{"formula": "Ba3CaPd2O6", "sg": "C2", "xc": "PBEsol", "ΔE_mix vs. Immm Ba2PdO3 and Immm Ca2PdO3 [meV atom⁻¹]": 21.34}